At the GGA-PBEsol level, Re_{Mn} in full-Heusler GaMnCo2 (25% Re) shows a density of states N(E) averaged over approximately EF ± 0.4 eV of 0.570 states/eV per atom, a spin polarization around the Fermi energy of 61.38 %, a net magnetic moment of the simulation cell (spin only) of 16.05 μ_B and a maximum local spin moment of 2.877 μ_B.

According to OFR2, V3SiGe5 (C2) has a density of states N(E) averaged over approximately EF ± 0.4 eV of 0.501 states/eV per atom.